Calculated properties

We ran r2SCAN+rVV10 on tetragonal cadmium germanium arsenide (101) on tetragonal silver indium selenide (101), fit 2 and found that its work of separation is 0.68 J/m², its shortest distance across is 2.58 Å and its interface dipole is -0.10 eV. We ran r2SCAN+rVV10 on CaCu5-type YCo5 (0001) on body-centered cubic sodium (100) and found that its work of separation is 1.45 J/m², its shortest distance across is 2.82 Å and its contact potential is 1.88 eV.